Computed values

the (10-3) triclinic MgTiGe3O9 surface in P-1 was studied in DFT (r2SCAN), where its ionization energy equals 7.85 eV. Within DFT (r2SCAN), orthorhombic Ni-Ir-Pt compound NiIr2Pt6 in Immm is found to have a formation energy of 0.03 eV per atom. Within r2SCAN+rVV10, rhombohedral In2Se2S in R3m is found to have a bulk modulus of 36 GPa. Within DFT (r2SCAN), Ba12Lu22AgScO48 in P1 is found to have a formation energy of -3.42 eV per atom. Within DFT (r2SCAN), a (321)-oriented surface of tetragonal zirconium titanium germanide (Zr4TiGe3) in I4/mcm is found to have a surface energy of 1.83 J/m². orthorhombic V-Mo-Ru compound V6Mo5Ru in Immm was studied in DFT (r2SCAN), where its magnetic moment equals 0.00 μB per atom. hexagonal titanium niobium sulfide (TiNb3S6) in P63/mcm was studied in r2SCAN+rVV10, where its bulk modulus equals 103 GPa. Within HSE06 (on a learned potential's structures, which DFT didn't relax again where its forces were small, with any size correction from that potential's own relaxations, and in HSE06's lattice), orthorhombic Cs3Ba(PO4)Te in Pmc21 (ion: Cu, by: interstitial, directions: 1) (remark: here with no correction for the supercell's size) is found to have a migration barrier for interstitial Cu along the easiest path, by HSE06 of 0.76 eV.